Simulation summary

As vacancy near the heterointerface of In0.5Ga0.5As grown pseudomorphically on InP(001), 0.8 Å deep in In0.5Ga0.5As from interface 1, site coordinated by 1 Ga and 3 In / hybrid DFT (HSE06) (remark: one site in one model; one charge is only metastable; this method missed its lab check; includes rebonding) / vertical transition level relative to the valence band maximum of In0.5Ga0.5As, q = 0 → -1: 1.11 eV / E_relax after vertical transition (0 → -1): 0.55 eV / vertical transition level relative to the valence band maximum of In0.5Ga0.5As, q = -1 → 0: 0.07 eV / E_relax after vertical transition (-1 → 0): 0.50 eV / ΔQ (0/-1): 12.3 amu^½ Å